First-principles data

Formula	System	Theory	Remark	Reaction energy of ligand uptake [eV]
fluorinated m-HfO$_2$($\bar{1}$11), F areal density 18.3 × 10¹⁴ cm⁻²	reaction Hf* + F* + CH3COOH(g) → Hf(CH3COO)* + HF(g) at a top Hf atom (originally bonded to 6 F; already out on the surface, 6.3 Å from its lattice site), rebuilt surface, 1.31 nm² simulation cell	rev-vdW-DF2//r²SCAN+rVV10	not checked against measurements; the surface has many rebuilt forms, and lower ones may exist; the surface is metastable, as it has a lower form	-0.40